Simulation summary

Calculations on the sodium magnesium aluminum sulfide NaMg2AlS4 (space group I-42m) with r2SCAN meta-GGA yield a formation energy per atom of -1.54 eV/atom. With HSE06 hybrid DFT, we obtain for SrRu2GeAs (space group I4mm) (remark: doubtful: it includes the strain energy of another functional's geometry) a formation energy per atom of -0.72 eV/atom. With SevenNet-0 (machine-learned potential), we obtain for CaAg2SiSe4 (space group I222) a formation energy per atom of -0.71 eV/atom. With MACE-MPA-0 (machine-learned potential), we obtain for the magnesium zirconium titanium oxide Mg4Zr3TiO12 (space group P-1) a formation energy per atom of -3.10 eV/atom. With HSE06 hybrid DFT, we obtain for intermetallic CoRhPtAl4 (space group C2/m) a formation energy per atom of -0.84 eV/atom. With vdW-DF3-opt2, we obtain for GaAlB2N4 (space group P3m1) a formation energy per atom of -0.86 eV/atom. With DFT (PBEsol), we obtain for InAl2P2As (space group Cm) a formation energy per atom of -0.42 eV/atom. Calculations on the hafnium tin nitride Hf2SnN4 (space group Cmcm) with PET-OMAD-S (machine-learned potential) yield a formation energy per atom of -1.04 eV/atom. With optB88-vdW, we obtain for intermetallic Pd9GaSn2 (space group P4/mmm) a formation energy per atom of -0.38 eV/atom. Calculations on intermetallic Mg5Pt3 (space group I4/mcm) with DFT (PBEsol) yield a formation energy per atom of -0.66 eV/atom. With MACE-MPA-0+D3(BJ) (machine-learned potential), we obtain for a 2D sheet of zirconium titanium iodide ZrTiI4 (space group Cm) (1-layer slab) a formation energy per atom of -1.04 eV/atom. Calculations on Al2Ga2PSb3 (space group Amm2) with DFT-LDA (remark: doubtful: it includes the strain energy of another functional's geometry) yield a formation energy per atom of -0.18 eV/atom. With OFR2, we obtain for intermetallic TiZnIn2 (space group P4/mmm) (remark: doubtful: it includes the strain energy of another functional's geometry) a formation energy per atom of -0.15 eV/atom. Calculations on the hafnium palladium silicide HfPdSi (space group Pnma) with HSE06 hybrid DFT yield a formation energy per atom of -1.09 eV/atom. Calculations on the strontium gold arsenide SrAuAs (space group I4_1md) with r2SCAN meta-GGA yield a formation energy per atom of -1.01 eV/atom. With mBEEF, we obtain for MgHfPt2SbAs (space group Fdd2) (remark: doubtful: it includes the strain energy of another functional's geometry) a formation energy per atom of -0.99 eV/atom. With MACE-MPA-0 (machine-learned potential), we obtain for Zr6Ni2LiCu3Al6 (space group P-6) a formation energy per atom of -0.46 eV/atom. With optB88-vdW, we obtain for intermetallic BaAgHgGa3 (space group P6_3/mmc) (remark: doubtful: it includes the strain energy of another functional's geometry) a formation energy per atom of -0.25 eV/atom. With rev-vdW-DF2, we obtain for Ti3TaC2N2 (space group R-3m) (remark: doubtful: it includes the strain energy of another functional's geometry) a formation energy per atom of -1.43 eV/atom. With PET-OMAD-S (machine-learned potential), we obtain for Cd2GeAs4 (space group Pnma) a formation energy per atom of -0.05 eV/atom. With SOGGA, we obtain for intermetallic Ir2Pt2Ni (space group C2/m) (remark: doubtful: it includes the strain energy of another functional's geometry) a formation energy per atom of 0.07 eV/atom. With r2SCAN meta-GGA, we obtain for the tantalum niobium molybdenum phosphide TaNbMo2P4 (space group P3m1) a formation energy per atom of -0.85 eV/atom. Calculations on Y2RhSn (space group P21/m) with MACE-MPA-0 (machine-learned potential) yield a formation energy per atom of -0.80 eV/atom. With HSE06 hybrid DFT, we obtain for intermetallic Mg12Ag2AlGa (space group Cmmm) (remark: doubtful: it includes the strain energy of another functional's geometry) a formation energy per atom of -0.05 eV/atom. With SCAN, we obtain for TiWO4 (space group Pnc2) (remark: doubtful: it includes the strain energy of another functional's geometry) a formation energy per atom of -2.60 eV/atom. With r2SCAN+rVV10, we obtain for intermetallic RuRh2Co2Al5 (space group Cm) (remark: doubtful: it includes the strain energy of another functional's geometry) a formation energy per atom of -0.84 eV/atom. Calculations on intermetallic Co6Cu2AgAl6 (space group Fmmm) with DFT (PBEsol) yield a formation energy per atom of -0.24 eV/atom. With HSE06 hybrid DFT, we obtain for the rubidium potassium manganese fluoride RbKMnF6 (space group F-43m) a formation energy per atom of -2.80 eV/atom. Calculations on intermetallic Fe8InGaAl6 (space group Fmmm) with MS1 (remark: doubtful: it includes the strain energy of another functional's geometry) yield a formation energy per atom of -0.19 eV/atom. With MACE-MPA-0 (machine-learned potential), we obtain for intermetallic Zr4TiAl3 (space group Fmmm) a formation energy per atom of -0.34 eV/atom. With DFT-LDA, we obtain for intermetallic Pt2NiZn (space group I4/mmm) (remark: doubtful: it includes the strain energy of another functional's geometry) a formation energy per atom of -0.28 eV/atom. Calculations on the magnesium cadmium zinc oxide Mg2CdZnO4 (space group P3m1) with r2SCAN meta-GGA yield a formation energy per atom of -2.10 eV/atom.